Simulation summary

Formula, Symmetry, System, Method, Remark, Result, expt.
electron-induced ion-pair dissociation of gaseous InH3(OH2) into H2O⁺ and InH3⁻, -, -, B2GP-PLYP-D3(BJ)//ωB97X-D3(BJ), not checked against measurements, thermodynamic energy threshold E_thr at 0 K 12.42 eV, -
Ni2Si(111), Pnma, "outer planes as cut: Si/Si/Ni/Ni at depths of 0.0/0.2/0.8/0.9 Å, axes: 5.0 × 3.7 × 7.0 Å", RPBE//rev-vdW-DF2, not checked against measurements, workfunction 4.77 eV, Ni2Si (Pnma): work function 4.9 eV
cleavage of free SiCl2(CO)⁺ into SiCl2 and CO with the charge remaining on SiCl2, -, -, ωB97M-V//ωB97X-D3(BJ), not checked against measurements, ΔE_diss(0 K) 0.85 eV, -
HfBr4 on an amorphous HfO2 film surface with [OH] = 6.7 nm⁻², -, "non-dissociative adsorption, θ = 0.84 nm⁻²", r2SCAN+rVV10, "not checked against measurements; one small patch, and a learned potential made the glass", binding energy to the surface (negative if bound) -2.87 eV, -